Calculated properties

At the r2SCAN+rVV10 level, a Pt atom (bonded to 4 C, and to 3 Rh of the surface) of intact adsorbed Pt(MeCp)Me3 on bare Rh(111) (coverage 1.01 per nm²) (remark: partly dissociated, with a bond stretched by over 18%) shows a shortest Pt–C bond of 2.07 Å, a Pt-C bond length (max) of 2.20 Å, a shortest Pt(adsorbate)–Rh(surface) bond length of 2.57 Å, a d$_{max}$(Pt–Rh) to the surface of 2.86 Å and a vertical position with respect to the top non-H surface atom prior to adsorption of 2.3 Å.
According to LDA on r2SCAN+rVV10 geometries, a wurtzite Al$_{0.67}$Sc$_{0.33}$N(0001) capacitor with short-circuited Mo(110) electrodes (8 cation planes thick, ordered alloy with zigzag chains of the rarer cation, bcc Mo strained to fit the film, single domain, with Mg in place of all the outermost cations at its top interface, polarized toward the top interface) (remark: not checked against measurements; an interface reacted) has a shift in the top-electrode electron injection barrier, referenced to the stoichiometric interface of -0.42 eV.
According to HISS, Mg on Si's site next to interstitial Li in alpha-quartz SiO2 (P3221) (net spin 1 μB at charge +2 and 2 μB at charge +1, in a metastable form at charge +1) (remark: it has rearranged away from the named sites; the same atoms are lower as another defect; a lower electronic state was found; one vibration describes it poorly; such barriers missed their lab check, and real ones can be far lower) has a classical hole-capture energy barrier from the crossing of the configuration-coordinate curves, initial charge +1 of 0.11 eV.
According to RPBE//r2SCAN+rVV10, the reaction H2S(g) → S(surface) + H2(g) on bare W(110) following sulfur adsorption, 1.2 × 10¹⁴ cm⁻² S added (surface unit cell of 0.85 nm²) (remark: r2SCAN+rVV10 missed its lab check) has a mean ΔE$_{rxn}$ from zero up to this coverage of -2.58 eV.
At the DFT (r2SCAN) level, an O atom (bonded to 3 Ga; 2.86 Å from the defect) at an O vacancy holding one H (charge -1; as H on metal; the missing O was bonded to 3 Ga; nearest metals Ga at 1.4 Å, Ga at 1.5 Å, Ga at 2.6 Å, Ga at 2.8 Å and Ga at 3.4 Å) in amorphous Ga2O3 (remark: such values missed their lab check; a learned potential made the glass; the structure isn't a minimum in HSE06; metals trap two of the electrons) shows a nuclear quadrupole coupling constant C_Q of ¹⁷O of 4.25 MHz and an asymmetry parameter of the nuclear quadrupole interaction of 0.73.
At the r2SCAN+rVV10 level, acetic acid adsorbed on GaN(0001), with three F for every four top Ga atoms (non-dissociative adsorption, θ = 0.95 nm⁻²) (remark: the slab has an unscreened polarization field; a bond of the surface opens) shows a shortest O-Ga bond length between adsorbate and surface of 1.97 Å, a length of the shortest O-H···F H-bond, measured from the adsorbate H atom to the acceptor of 1.37 Å, a largest change in oxygen-hydrogen bond length on adsorption of 0.107 Å, a largest change in carbon-oxygen bond length on adsorption of 0.028 Å and a largest C-C bond length change upon adsorption of -0.024 Å.
At the HSE06 on r2SCAN geometries level, an O atom (bonded to 2 Ga and 1 Zn; 2.79 Å from the defect) at interstitial H (charge +1; as a hydroxyl; nearest metals Ga at 2.5 Å, Ga at 2.5 Å, Ga at 2.8 Å, Zn at 3.1 Å and Zn at 3.3 Å) in amorphous gallium-zinc oxide (5:1 Ga:Zn) (remark: such values missed their lab check; a learned potential made the glass) shows a nuclear quadrupole coupling constant C_Q of ¹⁷O of 5.63 MHz.
According to r2SCAN on r2SCAN+rVV10 geometries, O-substituted 2H-WSe$_{2}$ (P63/mmc, 1% of Se replaced, N_O = 3.2×10²⁰ cm⁻³) (layered bulk, periodic dopants (q = 0), undoped r2SCAN+rVV10 cell, w/o SOC) (remark: not checked against measurements) has an E$_{C}$ at 0.25 of K→H minus E$_{CBM}$ (undoped host) of 0.256 eV, a doping-induced change in the energy of the conduction valley at 0.25 of the way along K→H relative to the CBM of -0.022 eV, a depth of the valence valley at K below the valence band edge in the undoped host of 0.224 eV and a variation with doping of the valence-band valley depth at K below the VB maximum of 0.033 eV.
According to harmonic transition-state theory on optB88-vdW//rev-vdW-DF2, the reaction Ru(Me-amd)2(CO)2* → Ru(Me-amd)(CO)2* + Me-amd* on Ru(0001) precovered with 4.4 C2H5 per nm² (1.59 nm² cell, Me-amd: N,N'-dimethylacetamidinate) (remark: the same calculation in rev-vdW-DF2 missed its lab check on clean surfaces' barriers; the layer rearranges into a higher form than its reference, and a lower one may exist; the search may have missed a lower arrangement of the layer; DFT didn't follow the whole path; may be too fast, as any rise to the separated fragments isn't counted) has a 200 °C forward rate constant, log10(k/s⁻¹) of 10.3, a 300 °C forward rate constant, log10(k/s⁻¹) of 10.9, a 400 °C forward rate constant, log10(k/s⁻¹) of 11.3 and a log10 of the unblocked reaction probability per gas-surface encounter at 300 °C (no blocking by the layer) of 0.0.
At the r2SCAN molecular dynamics level, one impact of a neutral 25 eV Ar atom on (111)-oriented Si slab with each top Si atom singly terminated by Cl (θ$_{i}$ = 0°, b = 1.72 Å from Cl at +2.1 Å and 1.72 Å from Si at 0 Å relative to the top, T$_{slab}$ = 0 K, depth positive below the host's top atom and negative above) (remark: one trajectory, not a mean) shows a slab kinetic energy at 210.6 fs of 8.84 eV, a slab kinetic energy at 252.2 fs of 9.29 eV and a slab kinetic energy at 672.5 fs of 6.04 eV.
According to DFT (r2SCAN), N-vacancy defect near the interface between Al$_{2}$O$_{3}$ and GaN(0001) (depth 0.9 Å in the GaN, N-polar (000-1) face against Al$_{2}$O$_{3}$, interface 2) (remark: one site in one model; a metastable level in HSE06; includes a wider rearrangement of the stack; the defect moves or rebonds away from this site; an unsure charge correction; the same calculation in HSE06 missed its lab check) has a Fermi level position above the GaN VBM where the stable charge state changes between +3 and +2 of 1.71 eV.
At the r2SCAN ΔSCF on r2SCAN+rVV10 geometries level, a surface Hf atom (bonded to 3 O and 4 F, and to As of the adsorbate; 2.1 Å below the adsorbate-free surface's top heavy atom) beside intact adsorbed AsH3 on fluorinated monoclinic HfO2(-111), with 18.3 F per nm² (coverage 0.76 per nm²) (remark: its lab check passed, but had no case like this; the surface is metastable, as it has a lower form; a bond of the surface opens; less sure for a transition metal in a compound) shows a Hf 4f7/2 chemical shift referenced to the substrate's own Hf 4f7/2 line of 0.89 eV, a Hf 4f7/2 initial-state shift vs. the substrate line of 0.77 eV and a final-state term of ΔE$_{B}$(Hf 4f7/2) relative to the substrate peak of 0.12 eV.
At the RPBE//r2SCAN+rVV10 level, the reaction N-H* + VCl4 → N-VCl3* + HCl (first ligand exchange) on β-Si$_{3}$N$_{4}$ (0001) surface with NH$_{2}$ and NH densities of 6.0 and 6.0 nm⁻², respectively (surface cell area 1.50 nm²) (remark: not checked against measurements) shows an adsorption energy of the reactant before it reacts (negative values mean binding) of 0.25 eV.
At the r2SCAN+rVV10 level, antipolar orthorhombic (Pbca) HfO2 with Eu on 6.25% of the cation sites and compensating vacancies on 1.56% of the O sites (stress-free, one quasi-random Hf30Eu2O63 cell) (remark: not checked against measurements) shows a pseudocubic short-axis length of 5.029 Å, an intermediate pseudocubic lattice constant of 5.077 Å and a longest pseudocubic lattice parameter of 5.240 Å.
According to DFT-PBEsol, Cd-doped wurtzite ZnS with Cd on 41.7% of cation sites (cell and ions relaxed to zero stress, one Zn$_{28}$Cd$_{20}$S$_{48}$ SQS cell, single ferroelectric domain) (remark: not checked against measurements) has a piezoelectric coefficient e$_{33}$ of 0.29 C m⁻², a piezoelectric coefficient e$_{31}$ of -0.20 C m⁻², a piezoelectric coefficient e$_{15}$ of -0.14 C m⁻² and a piezoelectric modulus e$_{31}$,f of a laterally clamped film of -0.31 C m⁻².
According to RPBE//rev-vdW-DF2, the surface reaction BH$_{3}$_ads → BH$_{2}$_ads + H_ads on Mo(321) with 10.8 × 10¹⁴ cm⁻² of preadsorbed F (1.11 nm² surface supercell) (remark: any barrier to entering the layer is left out) has an E$_{TS}$ relative to the gas-phase reactant of -0.74 eV.
According to DD-RSH-CAM, interstitial Pd in rutile GeO2 (P42/mnm) (remark: a lower state may be missing; less sure for a partly filled d or f shell; the host's gap may be too wide; this method missed its lab check) has a (+4/+3) charge transition level above the VBM of 1.29 eV, a (+4/+3) charge transition level below the CBM of 3.90 eV, a (+3/+2) charge transition level above the VBM of 2.54 eV, a (+3/+2) charge transition level below the CBM of 2.66 eV, a (+2/+1) charge transition level above the VBM of 3.58 eV and a (+2/+1) charge transition level below the CBM of 1.62 eV.
According to DD-PBE0 on HSE06 geometries, a vacancy–vacancy defect pair (V$_{O}$–V$_{Si}$) in zircon (O$_{4}$SiZr) (charge -3, spin 1/2, about Cs symmetry, nucleus: Zr with 7 O at 2.00 to 2.36 Å, 3.71 Å from the atom with the most spin) has a net unpaired spin inside the atomic Voronoi polyhedron of 0.178 electrons.
According to PBEsol ΔSCF on r2SCAN+rVV10 geometries, a surface O atom (bonded to H and Zr, and to Cl of the adsorbate; 0.9 Å above the adsorbate-free surface's top heavy atom) beside intact adsorbed Cl2 on hydroxylated monoclinic ZrO2(-111), with 4.5 bridging OH per nm² (coverage 0.75 per nm²) (remark: its lab check passed, but had no case like this; at best metastable, as a reacted form is lower; a bond of the surface opens; less sure, as electrons probably drifted into a level that the hole pulls down) has an O 1s core-level binding energy (CLBE, from the surface's pre-adsorption vacuum level, aligned to one measured peak) of 536.63 eV and an O 1s chemical shift referenced to the substrate's own O 1s line of 1.80 eV.
According to hybrid DFT (HSE06), cobalt in an interstitial position in cubic AsB (F-43m, cubic) (lowest-energy structure on the migration pathway) (remark: not checked against measurements) has a P$_{min}$ (q = 0), lowest principal value of the elastic dipole tensor P$_{ij}$ (P > 0 for expansion) of 6.6 eV, a middle principal value of the elastic dipole tensor P$_{ij}$ at q = 0 (positive = expands the crystal) of 7.6 eV and a maximum eigenvalue of the elastic dipole tensor P$_{ij}$ for q = 0 (positive = expansive) of 7.6 eV.
According to r2SCAN+rVV10, the reaction As-Se + H2 → As-H + H-Se of one molecule with one As-Se bond in a-As$_{2}$Se$_{3}$ (for one 2.52 Å As–Se bond selected for low product energy, attacked As coordinated by 3 Se, leaving Se by 2 As, As–Se–As angle 87°) (remark: barely checked against measurements; a learned potential made the glass; probably about 0.2 eV too low, to judge by coupled cluster on molecules) has an energy of the activated complex relative to the free gas and the bare glass of 1.32 eV and a barrier height from the molecule's lowest-energy configuration adjacent to the bond of 1.29 eV.
According to DD-PBE0 on HSE06 geometries, an osmium dopant on a gallium site in GaInO$_{4}$Zn (P2/m, monoclinic) (Ga and Zn arranged in rows, 0 charge state, total spin 3/2, symmetry close to Cs) has an integrated spin density summed over all Ga sites of 0.03 electrons, an integrated spin density summed over all In sites of 0.01 electrons, an integrated spin density summed over all O sites of 0.68 electrons, an integrated spin density summed over all Os sites of 2.20 electrons and an integrated spin density summed over all Zn sites of 0.07 electrons.
At the DFT (r2SCAN) level, migration of Cu along a Σ3 [1-10](112) symmetric tilt grain boundary in fcc-Ir (remark: this method missed its lab check) shows an energy barrier for migration along [1-10] of the pair formed by Cu on an Ir site and an Ir vacancy of 1.71 eV, an energy barrier for migration along [11-1] of the pair formed by Cu on an Ir site and an Ir vacancy of 1.74 eV and a migration activation energy E$_{m}$ of interstitial(cy) Cu parallel to [1-10] of 1.25 eV.
According to rev-vdW-DF2, Zr(cyclo[CCHCHCHCH])Cp adsorbed on Al-terminated D023-ZrAl3(110) (remark: this method missed its lab check; an adsorbate's ring lies on the surface, and has nearly left its metal) has an E$_{f}$ [reference phases: Zr(s), CH$_{4}$(g), H$_{2}$(g)] of 8.70 eV.